With r2SCAN on HSE06 geometries, we obtain for a Zn dopant on a Ga site paired with a Zr dopant on a Ga site in β-gallium(III) oxide in C2/m (charge +1, spin 1/2, on the Ga site with 4 O at a mean 1.84 Å and the Ga site with 6 O at a mean 2.00 Å, about C1 symmetry, nucleus: O with 2 Ga at 1.90 to 2.02 Å and 1 Zn at 1.98 Å, with the most spin) an e²qQ/h for ¹⁷O of -7.18 MHz and a net unpaired spin inside the atomic Voronoi polyhedron of 0.603 electrons.
With r2SCAN+rVV10 on rescaled rev-vdW-DF2 geometries, we obtain for the TiN(100) surface with one Ti atom 0.2 Å below it replaced by Ru (remark: the same calculation in rev-vdW-DF2 missed its lab check on pure metals) an E_sub (Ru replacing Ti, solid Ru and Ti as references) of 4.79 eV and a seg. energy (ref. like site at depth 4.2 Å, negative favors this site) of -0.54 eV.
Calculations on a Cl dopant on an O site paired with a Si dopant on a Zr site in monoclinic zirconium dioxide (charge 0, spin 1/2, on the O site with 3 Zr at a mean 2.09 Å, about C1 symmetry, nucleus: Zr with 7 O at 2.05 to 2.31 Å, 3.3 Å from the atom with the most spin) with DD-PBE0 on HSE06 geometries (remark: not checked against measurements; this charge is never the stable one) yield a ⁹¹Zr quadrupole coupling constant CQ of -22.6 MHz.
With PBE0-D3(BJ)//ωB97X-D3(BJ), we obtain for the gas-phase ligand exchange via proton transfer InF₃ + (CH₃)₂NNH₂ → In(CH₃N(CH₃)NH)F₂ + HF a molar reaction enthalpy ΔrH at T = 298 K of 3.9 kJ mol⁻¹.